Computed values

SnZn2SiSb4 in I-4, #82 by r²SCAN with independent particles and r²SCAN's gap, where absorption reaches 1 per μm → photon energy at α = 1 × 10⁴ cm⁻¹ 0.77 eV
In2Cd in I4/mmm, #139 by DFT (r2SCAN) → α_sol (flat surface) 9 %, plasmonic figure of merit −ε′/ε″ at 633 nm 2.96, reflectivity R(λ = 633 nm) 91 %, visible light transmittance of a film 10 nm thick 16 %, reflectance contrast between polarisations at 633 nm 1 points, median-to-maximum ratio of the plasma frequencies along the three principal axes 1
RuTc2Si2 in I4/mmm, #139 by linear response in r²SCAN → dimensionless e-ph coupling constant 0.56
CoLi2IO6 in R-3, #148, non-spin-polarized by r²SCAN+U → density 5.29 g/cm3
Ni2MgSi in Fm-3m, #225 by phonons alone in r²SCAN, at 300 K → mean free path of conduction electrons at room temperature with the r2SCAN meta-GGA 10.7 nm
KNaMg2H6 in Fm-3m by hybrid DFT (HSE06) → theoretical bandgap 3.87 eV
BaI2O6 in R3, #146 by DFT (r2SCAN) → net magnetic moment μ 0.00 μ_B/atom
ZnAcAsO in P4/nmm, #129 by DFT (r2SCAN) → density 7.80 g/cm3, formation energy ΔE_cp relative to the most competing phases -151 meV per atom, cohesion energy 4.75 eV atom⁻¹
Cu3Ba2KP3 in P-6m2, #187 by r²SCAN+rVV10 → lowest plasma energy ħω_p over all polarisations 0.05 eV, α_sol (flat surface) 64 %, plasmonic figure of merit −ε′/ε″ at 633 nm 0.00, reflectivity R(λ = 633 nm) 30 %
LiSb2As in P4/mmm by r²SCAN+rVV10 → average volume per atom 23.0 Å3/atom
ThSeS in P42/mmc, #131 by hybrid DFT (HSE06) → theoretical E_g^dir 2.85 eV, density 7.19 g/cm3, formation energy ΔE_cp relative to the most competing phases 98 meV per atom
HgPdBa2 in Amm2, #38 by isotropic Eliashberg theory in PBEsol → isotropic Eliashberg T_c 0.3 K
Sn2BiNaTe4 in C2/m, #12 by r²SCAN+rVV10 → ΔH_f -0.46 eV atom⁻¹
CsRbCu2Se2 in Amm2 by r²SCAN+rVV10 → density 4.13 g/cm3, formation energy ΔE_cp relative to the most competing phases 6 meV per atom, cohesion energy 3.35 eV atom⁻¹
Ba2BeP2 in Ibam by hybrid DFT (HSE06) → theoretical E_g^dir 1.17 eV
ZnKAs in P63/mmc, #194 by DFT (r2SCAN) → electronic contribution to the dielectric constant 8.36, wavenumber of the softest optical phonon 48 cm^-1, frequency of the highest optical mode at the Γ point (LO–TO splitting included) 268 cm^-1, in-phase vibration frequency of K and its periodic replicas 111 cm^-1
InLaO2 in R-3m, #166 by r²SCAN with independent particles and G0W0's gap, where absorption reaches 1 per μm → photon energy at α = 1 × 10⁴ cm⁻¹ 2.36 eV
La3Si3F2 in Amm2 by r²SCAN+rVV10 (remark: the magnetic order is undecided) → net magnetic moment μ 0.10 μ_B/atom
CaTl2O2 in R-3m, #166 by a calculation of effective masses (r²SCAN on HSE06's structure, without spin-orbit coupling) → r2SCAN-calculated average m_h* 0.94 m_0, electron effective mass for density of states calculations 1.86 m_0, smallest principal value of the conduction-band effective mass tensor 0.45 m_0, heaviest principal electron mass 1.50 m_0, splitting between the lowest and next conduction bands at the conduction band minimum 0.48 eV, valence-band DOS effective mass 3.93 m_0
HgCuSeBr in Pmma, #51 by r²SCAN+D4, averaged at 300 K → average effective mass of holes 2.13 m_0
Ir3LuB2 in P6/mmm, #191 by DFT (r2SCAN) → density 16.25 g/cm3, formation energy ΔE_cp relative to the most competing phases 5 meV per atom, cohesion energy 7.08 eV atom⁻¹, total DOS at the Fermi energy 0.28 per eV per atom
Bi2Yb in Cmcm, #63 by anisotropic Eliashberg theory in PBEsol → anisotropic Eliashberg T_c 0.0 K
CrHgO4 in Pmn21, #31 by r²SCAN+rVV10 → theoretical E_g^dir 2.41 eV
LaC8 in P6/mmm, #191 by DFT (r2SCAN) → density 3.85 g/cm3, formation energy ΔE_cp relative to the most competing phases 46 meV per atom, cohesion energy 7.28 eV atom⁻¹, total DOS at the Fermi energy 0.16 per eV per atom